MgH4O2At2 (C2/m), point defect N_O, substitution level 1/8 by MS-PBEl → net μ_spin per cell 0.998 μ_B, largest atomic spin magnetic moment 0.566 μ_B
Al2Cu2Pd2ZrHf (P-4m2), point defect Al_Cu^0, 32-atom supercell, elemental reference states by vdW-DF2 (remark: doubtful: it includes the strain energy of another functional's geometry) → energy of formation 0.23 eV
Pu4SO3F4 (I-42m) by SevenNet-l3i5 (machine-learned potential) (remark: doubtful: the cell and its end members may not have kept one structure) → mixing energy relative to PuOF and PuSF in the P4/nmm structure 70.81 meV/atom
Ta2NbO6 (P42/mnm) by PBEsol → DOS within ~0.4 eV of EF 0.306 states/eV per atom, shear modulus (VRH average) 108.9 GPa, E_Hill 286.2 GPa, single-crystal elastic constant C11 342.9 GPa, single-crystal elastic constant C12 259.6 GPa, single-crystal elastic constant C13 167.2 GPa
VTaSi (P-62m) by r2SCAN → single-crystal elastic constant C13 145.9 GPa, single-crystal elastic constant C33 304.1 GPa, single-crystal elastic constant C44 153.8 GPa, largest atomic spin magnetic moment 1.244 μ_B, Voigt-Reuss-Hill Poisson ratio ν_VRH 0.247, longitudinal wave velocity of the polycrystalline aggregate 6.186 km s⁻¹
MgSc5Ni4 (P4/mmm) by MACE-MPA-0 (machine-learned potential) → single-crystal elastic constant C44 39.69 GPa, Voigt-Reuss-Hill Poisson ratio ν_VRH 0.294, longitudinal wave velocity of the polycrystalline aggregate 5.324 km s⁻¹, polycrystalline transverse sound velocity 2.873 km s⁻¹, elastic-constant Debye temperature TD 367.9 K
Sc3LuC3 (Cc) by PBEsol → polycrystalline transverse sound velocity 3.299 km s⁻¹, elastic-constant Debye temperature TD 458.4 K
Sn2IrCd (Cmcm) by vdW-DF-C09 → DOS within ~0.4 eV of EF 0.344 states/eV per atom
Bi4Sr4K2RbCs (I4mm) by r2SCAN → ΔEf -0.87 eV atom⁻¹
SrMgAu (Pnma), (010) surface, 4.5 Å film by PET-OMat-S (machine-learned potential) → surface energy σ 0.48 J/m^2
lead sesquioxide (P21/c), (001) slab, t_film = 7.2 Å by HSE06 → electron affinity (EA) 4.10 eV
M-type gadolinium tantalate by BEEF-vdW → largest atomic spin magnetic moment 6.760 μ_B
Ga3InN2As2 (R3m), (11-20) slab, t_film = 3.6 Å by r2SCAN → E_vac − E_VBM 5.61 eV
GaSc3O (Cmcm), (110) slab, t_film = 12.7 Å by PBEsol → DOS within ~0.2 eV of EF 0.879 states/eV per atom
Cu2Ir2S5O (P1) by SevenNet-l3i5 (machine-learned potential) → shear modulus (VRH average) 19.84 GPa, E_Hill 54.77 GPa, highest zone-center phonon frequency of the computed cell 533.0 cm⁻¹, Voigt-Reuss-Hill Poisson ratio ν_VRH 0.380, longitudinal wave velocity of the polycrystalline aggregate 3.877 km s⁻¹, polycrystalline transverse sound velocity 1.704 km s⁻¹
Ru2ZnAl3 (P4/mmm), Mg substituting for Zn, 1 in 4 by HSE06 → substitution energy 0.37 eV
La3Pd2Ag (R-3c), (11-20) surface, 7.7 Å film by PBEsol (remark: doubtful: the cells may differ in a second way, such as a distortion that only some of them made, so their differences needn't come from the stated change) → DOS within ~0.2 eV of EF 1.076 states/eV per atom
Pt2YMg, (110) surface slab, ~7 Å thick, outermost Mg replaced by Cd by r2SCAN → DOS within ~0.2 eV of EF 0.255 states/eV per atom
cubic rubidium hexaiodopalladate, (111) slab, t_film = 6.4 Å by rev-vdW-DF2 → electron affinity (EA) 5.12 eV
Al2Ga5InN8 (C222), point defect Ga_Al^0, 32-atom supercell, elemental reference states by r²SCAN+rVV10 → energy of formation 1.89 eV
In6AsSb5 (P-1), point defect S_Sb (site 3 of 3), substitution level 1/10 by HISS → DOS within ~0.4 eV of EF 0.398 states/eV per atom
Ga6TeSe5 (P3m1) by B3PW91 → calculated largest eigenvalue gap in the neighborhood of the Fermi level 1.892 eV, calculated E_LUMO − E_HOMO 1.892 eV
VWO4 (Pbcn), (010) slab, t_film = 11.0 Å by PBEsol+DMFT (remark: not the ground state) → maximum long-time d-shell magnetic moment in the paramagnetic phase 2.899 μ_B, max. instantaneous d moment 2.994 μ_B
AgH2SO5 (P-1) by PBE0 (remark: doubtful: the cells may be in different spin or electronic states, so their differences needn't come from the stated change) → calculated largest eigenvalue gap in the neighborhood of the Fermi level 4.705 eV